Simulation summary

* Fm-3m LiBr(110) on I-42d CuGaSe2(110): r2SCAN+rVV10 work of separation 0.599 J/m^2, minimum interfacial distance 2.54 angstrom, interface dipole -0.764 eV
* TaCo2Be (space group P4/mmm): DFT (PBEsol) modulus of rigidity (G) 60 GPa, modulus of elasticity 165 GPa
* CdI2/PtTeSe van der Waals heterostructure: r2SCAN+rVV10 with HSE06 band edges (remark: this method failed a lab check: barrier for holes) valence band offset ΔE_v (positive if lower in CdI2) 1.06 eV
* P63/mmc V2AlC(0001) on P-3m1 Ag2BaS2(0001): r2SCAN+rVV10 minimum interfacial distance 2.36 angstrom, interface dipole 1.36 eV